DFT results

Within RPBE//rev-vdW-DF2, CCHCHCHCHC* → CCHCHCHCC* + H* on Ir(111) precovered with 3.9 N/nm² (slab area 1.03 × 10⁻¹⁴ cm² per cell) (remark: not checked against measurements; the layer rearranges into a higher form than its reference, and a lower one may exist) is found to have an energy change of the surface reaction, each species adsorbed on its own of 0.15 eV.

Within RPBE//r²SCAN+rVV10, the reaction C2H5* + H* → C2H6(g) (recombinative desorption) at an adatom and the nearest rest atom (N-C2H5 and In-H) on InN(0001)-(2×2) with N_ad atoms on an otherwise H-covered surface (slab model with a 1.30 nm² lateral cell) (remark: not checked against measurements) is found to have a ΔEr to the adsorbed product state, prior to desorption of 1.11 eV.